Calculated properties

| Compound | Symmetry | System | Method | Remark | Result |
|---|---|---|---|---|---|
| gaseous V(SH)3 | - | name: tris(sulfanyl)vanadium | ωB97M-V//ωB97X-D3(BJ) | not checked against measurements | VEA 2.07 eV; AEA 2.60 eV; anion VDE 2.92 eV |
| CHNCH on the Al/Ir-terminated (110) surface of IrAl | - | - | rev-vdW-DF2 | - | shortest C–Ir bond length between adsorbate and surface 1.99 Å; d(C–H) in the adsorbate 1.10 Å; d(C–N) in the adsorbate 1.33 Å |
| wurtzite-structure AlN containing 8.33 at.% calcium and 8.33 at.% hafnium relative to total cations | - | (0001) film at -1% biaxial strain, one quasi-random Al40Ca4Hf4N48 cell | LDA | the same calculation in r2SCAN+rVV10 missed its lab check | kt² 8.4 % |
| symmetric tilt boundary on the (22-41) plane of hcp rhenium, rotation axis [1-100] | - | - | LAK + Landauer transport | the same calculation in r2SCAN missed its lab check; a lower structure may exist | area-specific resistance 1.08 fΩ m²; mean reflection coefficient for electrons 52.7 %; ballistic Landauer conductance per unit area 0.4889 ×10¹⁵ S/m² |
| silanol-terminated SiO2(101) in the α-cristobalite structure, α_OH = 4.9 OH/nm² (single silanols only) | - | reaction O-SiH(NMe2)2* + H2O → O-SiH(NMe2)(OH)* + HNMe2 (co-reactant's ligand exchange; following O-H* + SiH(NMe2)3 → O-SiH(NMe2)2* + HNMe2; the grafted Si is bonded to one O of the surface), 1.63 nm² cell | HSE06-D3(BJ)//r2SCAN+rVV10 | not checked against measurements | adsorption energy of the reactant before it reacts (negative values mean binding) -0.74 eV; reaction energy ΔE, separated reactants → separated products, at the most favorable site found -0.47 eV |
| cubic zinc-blende AlN with 16.7% of the cations substituted by Mg and 8.33% by Ta | - | stress-free, one quasi-random Al36Mg8Ta4N48 cell | r2SCAN+rVV10 | - | cell volume normalised by the number of cation sites 22.17 Å3 |
| clean (0001) facet of α-phase Al2O3 | - | ordered monolayer of the phosphonic acid C12H27O3P (R-PO(OH)2 → RPO3H* + H*, R = dodecyl, H* on a surface anion), 5.11 molecules per nm², 1 per cell | rev-vdW-DF2 | this kind of calculation missed its lab check; such tilts were far too large; protons moved, so the layer isn't quite the equation's product; includes a rearrangement of the surface | cant angle of the chains from the surface normal 32 degrees |
| In-Zn-O in the amorphous phase (In:Zn at. ratio 1:2) | - | O atom (bonded to 2 In and 2 Zn; 3.24 Å from the defect) at interstitial H (charge -1; as a hydroxyl; nearest metals Zn at 2.4 Å, In at 2.4 Å, In at 2.8 Å, Zn at 3.0 Å and In at 3.0 Å) | LAK on r2SCAN geometries | such values missed their lab check; a learned potential made the glass; it may ionize in a larger cell; metals trap two of the electrons, and in HSE06 such forms are almost never as stable as charge +1 | C_Q (e²qQ/h) of ¹⁷O 1.95 MHz |
| an extra Mo atom in amorphous W36Si14N50 | - | relaxed from the largest voids, mean over sites | PBEsol on r2SCAN geometries | the same calculation in r2SCAN missed its lab check; a learned potential made the glass; the electronic state varies in some hops; the glass settled further at some sites; single hops understate the barrier to diffusion | energy barrier of the most facile single hop 1.35 eV; solution energy at the saddle point of the lowest-barrier hop, relative to bulk Mo 1.49 eV |
| amorphous InGaZnO_x (In/Ga/Zn molar ratio 1/3/2) | - | O atom (bonded to 1 In, 2 Ga and 1 Zn at 1.96 to 2.19 Å), defect-free, quenched sample 5 | LAK on r2SCAN geometries | such values missed their lab check; a learned potential made the glass | C_Q (e²qQ/h) of ¹⁷O -1.39 MHz |
| tetragonal (P42/nmc) HfO2 with Zr on 25% of the cation sites | - | stress-free, one quasi-random Hf24Zr8O64 cell | r2SCAN+rVV10 | - | minimum pseudocubic lattice parameter 5.055 Å; intermediate pseudocubic lattice parameter 5.055 Å; longest pseudocubic lattice parameter 5.184 Å |
| gaseous Ga(tBu)2⁺ | - | singlet, cation of: bis(tert-butyl)gallium | ωB97X-D3(BJ) | - | Ga–C interatomic distance (central atom to ligand) 1.950 Å; θ_C-Ga-C 180 degrees |
| free-standing HfO2 slab (parent phase: monoclinic P21/c, orientation: (011), cation layers: 8) | - | with 1 HF taken up on each face per 37 Å² cell | PBEsol on r2SCAN+rVV10 geometries | not checked against measurements | E_surf (mean of both faces, relative to the crystal and free HF at 0 K) 0.44 J/m2; formation energy relative to monoclinic P21/c bulk and gas-phase HF at 0 K 127.6 meV per cation; adsorption energy per HF relative to the bare film (negative if favorable) -2.781 eV |
| GeAsSe | #52 | H interstitial defect (H_i) | DD-RSH-CAM | a lower state may be missing; this method missed its lab check | (+/-) transition level above the valence band 1.80 eV; (+/-) transition level below the conduction band 0.68 eV |
| polar Pca2₁ phase of Hf0.5Zr0.5O2 with 6.25 cat.% Ce | - | (111) film at +3% biaxial strain, one quasi-random Hf15Zr15Ce2O64 cell, uniform polarization reversal through the tetragonal structure | r2SCAN+rVV10 | this method missed its lab check; the tetragonal structure is no minimum here, so the path may pass by others; real films switch at far lower fields | intrinsic E_c from the steepest slope of the path (forward) 5.6 MV/cm; backward-switching intrinsic E_c, from the steepest gradient of the energy–polarization path 5.3 MV/cm |
| substitutional Re on the Ti site in amorphous Ti42C17N41 | - | mean over sites | r2SCAN | not checked against measurements; a learned potential made the glass | substitutional energy with respect to bulk rhenium and bulk titanium 3.45 eV |
| In-Ga-O in the amorphous phase (In:Ga at. ratio 1:1) | - | O atom (neighbours Ga at 1.83 Å (which has 5 O), In at 2.05 Å (5 O), In at 2.12 Å (5 O)), defect-free, quenched sample 4 | HSE06 ΔSCF on r2SCAN geometries | not checked against measurements; a learned potential made the glass | O 1s binding energy relative to the average for oxygen in the defect-free film -0.32 eV |
| gaseous Co(CO)3(NO) | - | name: tricarbonyl(nitrosyl)cobalt | binary-encounter-Bethe (BEB) theory on Hartree-Fock orbitals with an ωB97M-V threshold | not checked against measurements; its ionization threshold is unsure; Hartree-Fock's electronic state may differ from DFT's; spin-contaminated | electron-impact total ionization cross section (TICS) at 10 eV 0.134 Å²; electron-impact total ionization cross section (TICS) at 12 eV 0.427 Å²; electron-impact total ionization cross section (TICS) at 15 eV 0.904 Å²; electron-impact total ionization cross section (TICS) at 20 eV 2.19 Å²; electron-impact total ionization cross section (TICS) at 30 eV 5.84 Å²; electron-impact total ionization cross section (TICS) at 50 eV 9.88 Å² |
| amorphous InGaZnO_x (In/Ga/Zn molar ratio 5/1/6) | - | O atom (of a hydroxyl; neighbours In at 2.23 Å (which has 6 O), Zn at 2.29 Å (4 O), In at 2.34 Å (6 O); H at 0.981 Å; 0.98 Å from the defect) at interstitial H (charge -1; as a hydroxyl; nearest metals In at 2.6 Å, In at 2.7 Å, In at 2.7 Å, Zn at 2.8 Å and Ga at 2.9 Å) | r2SCAN | not checked against measurements; a learned potential made the glass; metals trap two of the electrons, and in HSE06 such forms are almost never as stable as charge +1; includes a lasting rearrangement of the glass; without the cell's charged background, about 0.2 eV higher per unit of positive charge; with the core hole its sign may differ | O 1s XPS binding energy shift (initial-state approximation) referenced to the mean of all O sites in the defect-free film 0.75 eV; ΔE_B(O 1s, initial state) with respect to the same site in the defect-free cell 1.44 eV |
| amorphous InGaZnO_x (In/Ga/Zn molar ratio 1/1/4) | - | O atom (bonded to 4 Zn; 3.37 Å from the defect) at interstitial H (charge -1; as H on metal; nearest metals Zn at 1.6 Å, Zn at 1.9 Å, Zn at 2.6 Å, Zn at 2.8 Å and Zn at 2.9 Å) | LAK on r2SCAN geometries | such values missed their lab check; a learned potential made the glass; usually not the lowest form at this charge; includes a lasting rearrangement of the glass | C_Q (e²qQ/h) of ¹⁷O 2.86 MHz |
| amorphous In-Ga-Zn oxide (In:Ga:Zn = 4:2:3) | - | O atom (bonded to 2 In and 1 Ga at 1.81 to 2.24 Å), defect-free, quenched sample 4 | r2SCAN | such values missed their lab check; a learned potential made the glass | C_Q (e²qQ/h) of ¹⁷O 4.60 MHz; electric-field-gradient (EFG) asymmetry η 0.68 |
| elementary step N2* → 2N* on Mo(110) with a B precoverage of 23.2 × 10¹⁴ atoms/cm² | - | 1.12 nm² cell | harmonic transition-state theory on rev-vdW-DF2 | this method missed its lab check on clean surfaces' barriers | lg(k_fwd/s⁻¹) at 200 °C 11.6; lg(k_fwd/s⁻¹) at 300 °C 11.9; lg(k_fwd/s⁻¹) at 400 °C 12.1; lg(k_rev/s⁻¹) at 300 °C, site-normalised, unit coverages -7.2; log₁₀ of the surface reaction probability per collision from the gas phase at 300 °C -1.6 |
| bare Co(0001) surface | - | reaction CoCp2 → Co(C5H5)* + C5H5* (CoCp2 = bis(cyclopentadienyl)cobalt) at a full inhibitor layer of bis(dimethylamino)dimethylsilane (bound by SiMe2(NMe2)2 → SiC6H17N2* + ½ H2; 0.7 per nm²), 1.47 nm² cell, gas at 10 Pa | transition-state theory on optB88-vdW//r2SCAN+rVV10 | not checked against measurements; from a constrained structure, not a true saddle; the inhibitors move aside, over an unknown barrier; with estimated vibrations | lg(k/s⁻¹) for the reaction starting from the adsorbed state, 250 °C 0.1 |
| gas-phase reaction SiMe(OMe)3 + HF → SiF(OMe)3 + CH4 | - | - | transition-state theory on PBE0-D3(BJ) | not checked against measurements; the barrier from the reactants' complex may be much higher | log10 of the rate per molecule in s⁻¹ at a co-reactant partial pressure of 100 Pa and 200 °C -12.5; log10 of the rate per molecule in s⁻¹ at a co-reactant partial pressure of 100 Pa and 300 °C -10.0; log10 of the rate per molecule in s⁻¹ at a co-reactant partial pressure of 100 Pa and 400 °C -8.2 |
| aqueous half-reaction [CrO2F2(H2O)] + H2O + 3 H⁺ + 3 e⁻ ⇌ [CrF2(OH)(H2O)3] | - | - | PBE0-D3(BJ)/SMD//B3LYP-D4 with 12 explicit outer waters | the method's mean absolute error on like measurements is 0.19 V | E° vs SHE 1.89 V |
| bare W(110) surface | - | reaction IiPr → C9H15N2* + H* (by C-H scission; IiPr = 1,3-diisopropylimidazol-2-ylidene), 1.13 nm² cell | r2SCAN+rVV10 | - | net Bader charge of the reacting W atom at the TS 0.25 e; net Bader charge of the reacting C atom at the TS -0.23 e; net Bader charge of the reacting H atom at the TS -0.15 e |
| Ge(100)-p(2×2) (clean, buckled dimers) | - | C atom (bonded to 2 H, C and S) of intact adsorbed EtSH, coverage 0.78 per nm² | HSE06 ΔSCF on r2SCAN+rVV10 geometries | not checked against measurements; less sure, as electrons probably drifted into a level that the hole pulls down | core-level C 1s binding-energy shift (relative to C bonded to 2 H, C and S in gaseous EtSH) -0.97 eV |
| GaAs (gallium monoarsenide) | - | O-Si pair (OAs–SiAs), charge 0 | r2SCAN | - | average partial charge from Bader analysis of 4 arsenic atoms 5.1 Å away from the defect center -0.67 e; Bader charge of one As atom 5.8 Å from the defect center -0.67 e |
| hydrogen-passivated (2×1) reconstruction of the silicon (001) surface, outside the reaction site | - | reaction CH3* + H* → CH4(g) (recombinative desorption) at the two atoms of one dimer (Ge-CH3 and Ge-H), 2.36 nm² cell | transition-state theory on ωB97M-V//r2SCAN+rVV10 with a CCSD(T) cluster correction | r2SCAN+rVV10 missed its lab check on barriers | log10 of the rate constant in s⁻¹ at 400 °C -6.6; log10 of the rate constant in s⁻¹ at 600 °C -2.0; log10 of the rate constant in s⁻¹ at 800 °C 1.0; log10 of the rate constant in s⁻¹ at 1000 °C 2.9 |
| the reaction SiH3I* → SiH3* + I* on Si-terminated MnP-type RhSi(011) (axes b < a < c) | - | - | harmonic transition-state theory on r2SCAN+rVV10//rev-vdW-DF2 | the same calculation in rev-vdW-DF2 missed its lab check on barriers; no saddle was found on the path | lg(k_rev/s⁻¹) at 300 °C, site-normalised, unit coverages 0.9; log₁₀ of the surface reaction probability per collision from the gas phase at 300 °C 0.0 |
| perovskite BaTiO3 with 1 Hf for Ti in 8 formula units | - | stress-free, space group R3m, pseudocubic axes a ≤ b ≤ c | PBEsol | not checked against measurements | cell parameter a 4.015 Å; unit cell parameter b 4.015 Å; c-axis lattice constant 4.015 Å; cell volume per formula unit 64.71 Å3; mean bridging-anion bond angle between neighbouring octahedra 172.8 degrees; maximum absolute deviation of the lattice angles α, β, γ from 90° 0.1 degrees |
| Ga-Zn-O in the amorphous phase (Ga:Zn at. ratio 1:5) | - | Zn atom (bonded to 4 O; 3.97 Å from the defect) at an O vacancy holding one H (charge +1; as H on metal; the missing O was bonded to 4 Zn; nearest metals Zn at 1.7 Å, Zn at 2.1 Å, Zn at 2.7 Å, Zn at 2.7 Å and Ga at 3.2 Å) | HSE06 on r2SCAN geometries | such values missed their lab check; a learned potential made the glass | ⁶⁷Zn quadrupolar coupling constant C_Q -29.2 MHz |